{"compound": "wurtzite cadmium(II) sulfide", "space_group": "No. 186", "system": "uniaxial strain ε = +1% along [11-20]", "method": "PBEsol", "remark": "doubtful", "mean electronic relative permittivity": 6.290, "long-wavelength refractive index (mean over directions)": 2.508, "measured": "unstrained CdS (P63mc): electronic permittivity = 5.24, refractive index = 2.34 (single crystal, typical approximate value)"}